low-density a-InGaZnO4 (ρ = 4.75 g/cm³), O atom (bonded to 2 In and 2 Zn; 2.77 Å from the defect) at an O vacancy holding two H (charge 0; as two H on metals; the missing O was bonded to 2 In, 1 Ga and 1 Zn; nearest metals Zn at 2.0 Å, Ga at 2.4 Å, In at 2.5 Å, In at 2.5 Å and Ga at 3.3 Å) by DFT-r2SCAN (remark: not checked against measurements; a learned potential made the glass; with the core hole its sign may differ) → initial-state O 1s core-level binding energy shift relative to the O average in the defect-free film -0.45 eV, initial-state O 1s core-level binding energy shift relative to the same atom in the defect-free structure 0.07 eV